PBE predicts that V_{Al}^{0} (site 2 of 5) in Al7PtTi4 (space group Pmmm) (relative to the pure elements, supercell of 24 atoms) has a formation energy of 2.09 eV.

PBEsol predicts that the (110) facet of Hf2CN (space group P4/mmm) (d_slab = 4.5 Å) has a density of states within about 0.2 eV of the Fermi level of 0.263 states/eV per atom.

HSE06@PBE gives the (111) facet of silicon-I (12.6-Å-thick slab passivated with hydrogen) a theoretical band gap of 1.56 eV. Experimentally, bulk Si (Fd-3m) has a band gap of 1.11 eV (300 K).

GFN1-xTB (tight binding) gives HfGeSi4N8 (space group Pm) a hole mass (harmonic mean over directions) of 2.818 m_e, a shear modulus (Hill average) of 31.61 GPa, a Young's modulus (Hill average) of 88.81 GPa, a highest zone-centre vibration of the computed cell of 991.5 cm⁻¹, a Poisson's ratio (Hill average) of 0.405 and a longitudinal speed of sound in a polycrystal of 6.562 km/s.